Computed values

[r2SCAN with a full core hole] amorphous InGaZnO₄ with a low mass density of 4.75 g cm⁻³, O atom (of a hydroxyl; neighbours In at 2.06 Å (which has 4 O), In at 2.30 Å (5 O); H at 0.968 Å; 0.97 Å from the defect) at interstitial H (charge +1; as a hydroxyl; nearest metals In at 2.6 Å, In at 2.6 Å, Zn at 3.7 Å, Zn at 3.7 Å and Zn at 3.8 Å), broadened by 1 eV, energy scale aligned to the experimental peak of ZnO (remark: not checked against measurements; a learned potential made the glass): cross section at the 1st of 3 maxima in the O K-edge NEXAFS spectrum = 1.52 Mb, O K-edge absorption cross section at the 2nd of 3 peaks = 0.75 Mb, O K-edge XAS peak height (absolute cross section, 3rd of 3 peaks) = 0.53 Mb